Computed values

Within r²SCAN+rVV10, the reaction HfCl4 → HfCl3* + Cl* at a full inhibitor layer of acetone (bound by acetone → C3H5O* + ½ H2; 4.7 per nm²), less one molecule per cell, on clean W(110) (in-plane cell area 1.48 nm²) (remark: not checked against measurements) is found to have a reaction energy before product desorption, relative to the separated reactants of -0.90 eV.
The reaction MoCl5 → MoCl4* + Cl* at a full inhibitor layer of pinacolborane (bound by HBpin + H* → BC6H12O2* + H2; 2.7 per nm²), less one molecule per cell, on a-Al₂O₃ with a surface OH coverage of 7.2 per nm² (in-plane cell area 1.11 nm²) was studied in HSE06-D3(BJ)//r²SCAN+rVV10 (remark: not checked against measurements; one patch of a glass that a learned potential made; the slab has a lower form), where its reaction energy before product desorption, relative to the separated reactants equals -0.81 eV.